Compound	System	Method	Remark	Result
N_O in amorphous In-Ga-Zn-O (In:Ga:Zn = 5:1:6)	charge +1, as N bonded to an O, with O bonded to Zn at 2.03 Å, In at 2.13 Å, In at 2.54 Å, and N bonded to Zn at 1.97 Å, In at 2.13 Å, In at 2.26 Å	r2SCAN meta-GGA	a learned potential made the glass	O-N bond length 1.508 Å; highest harmonic wavenumber of the defect's atoms, with the host held 790 cm-1; Bader charge of that O -0.89 e; Bader charge of that N -0.82 e
gas-phase reaction GaH2Et → GaH2 + Et	-	r2SCAN-D4//PBE0-D3(BJ)	not checked against measurements	bond dissociation enthalpy at 298 K 270.1 kJ/mol
a-Si<sub>3</sub>N<sub>4</sub> surface bearing 4.3 NH<sub>2</sub> groups and 4.3 NH groups per nm²	reaction N-H* + HfCl4 → N-HfCl3* + HCl at a full inhibitor layer of butyltrihydroxysilane (bound by Si(nBu)(OH)3 + NH2* → SiC4H11O3* + NH3; 3.4 per nm²), 1.16 nm² cell, gas at 10 Pa	transition-state theory on r2SCAN+rVV10	not checked against measurements; an unconfirmed saddle; its edge-sharing tetrahedra may be unusually reactive; one patch of a glass that a learned potential made; the separated products may be too high; the slab has a lower form; with estimated vibrations	log10 of the net rate per site in s⁻¹, ignoring competing reactions (150 °C) -16.2; log10 of the net rate per site in s⁻¹, ignoring competing reactions (250 °C) -13.5; log10 of the net rate per site in s⁻¹, ignoring competing reactions (350 °C) -11.6
tetragonal WSi<sub>2</sub>(110)/TiN(111) CSL heterointerface (Ti-terminated TiN) with interstitial C	one solute atom per 0.71 nm², matched at 4:9 surface cells, rotated by 0.2°, TiN strained by 1.2% and 0.4%	DFT (PBEsol)	not checked against measurements; an idealized interface, with no sites tried inside the TiN	segregation energy from an interstitial site in bulk WSi2 (negative if bound) (most stable site) -3.60 eV
AlN(0001) with 0.75 ML NH<sub>2</sub> + 0.25 ML NH<sub>3</sub> on the surface Al atoms	tricarbonyl(2,3-dimethylbutadiene)ruthenium adsorbed, 1.00 nm² cell, gas at 10 Pa	transition-state theory on ωB97M-V//r2SCAN+rVV10	not checked against measurements; the polar slab has an unscreened field	log10 of the equilibrium fractional coverage by the intact molecule, ignoring reactions (250 °C) -8.0
Si–Ge bond cleavage in Si(GeH<sub>3</sub>)<sub>2</sub>(OH)-GeH<sub>3</sub> (a cluster model of SiGe) by HF<sub>2</sub>⁻ in aqueous solution	3 further explicit waters, etchant at 1 mol/L, associative path	LC-ωPBE-D3(BJ)/SMD//B3LYP-D4	this method missed its lab check; the change with temperature is unreliable; ωB97M-V's barriers for Ge and SiGe are far above those from measured etch rates	log10 of the Eyring rate per bond in s⁻¹ (80 °C, 1 mol/L of etchant) -1.2
CHF<sub>2</sub>CF<sub>2</sub> + CF<sub>3</sub> dissociation channel of the isolated CF<sub>3</sub>CF<sub>2</sub>CHF<sub>2</sub> molecule	parent molecule: 1,1,1,2,2,3,3-heptafluoropropane	B2GP-PLYP-D3(BJ)//ωB97X-D3(BJ)	not checked against measurements	bond dissociation energy at 0 K 3.86 eV
Co(CH3C(CH2)CH3)(tmeda)Cl adsorbed on Al/Co-terminated CoAl(110)	tmeda: tetramethylethylenediamine	rev-vdW-DF2	a bond is so stretched that an adsorbate may be little more than its pieces	shortest bond from adsorbate Cl to surface Co 2.32 Å; shortest bond from adsorbate Cl to surface Al 2.79 Å; longest Co-C bond length within the adsorbate 2.00 Å; C-H bond length within the adsorbate 1.20 Å; longest C-C bond length within the adsorbate 1.53 Å; longest C-N bond length within the adsorbate 1.49 Å
NH<sub>2</sub> on Cp-precovered Ru(0001) (1.3 Cp/nm²)	1.59 nm² cell	rev-vdW-DF2	-	net Bader charge on the adsorbate -0.36 e; work function change on adsorption -0.20 eV; highest harmonic wavenumber of the adsorbate 3403 cm-1
gaseous MgCp	name: (cyclopentadienyl)magnesium	CCSD(T)//ωB97X-D3(BJ)	not checked against measurements	vertical ionization energy 6.76 eV; adiabatic ionization energy 6.58 eV; vertical electron affinity 0.80 eV; adiabatic electron affinity 0.95 eV; anion vertical detachment energy 1.85 eV
O⁻ production by DEA to gas-phase PtOCl with PtCl as the neutral fragment	-	PBE0-D3(BJ)//ωB97X-D3(BJ)	not checked against measurements; a ground state's spin is unsure	thermochemical threshold energy at 0 K 2.58 eV
bare (100) face of TiN	Zr atom (bonded to 3 N and 5 C, and to N of the surface) of intact adsorbed ZrCp(NMe2)3, coverage 0.86 per nm²	PBEsol ΔSCF on r2SCAN+rVV10 geometries	not checked against measurements; less sure for a transition metal in a compound	core-level Zr 3d5/2 binding-energy shift (relative to Zr bonded to 3 N and 5 C in gaseous ZrCp(NMe2)3, after adding the adsorbate-free surface's work function) -1.62 eV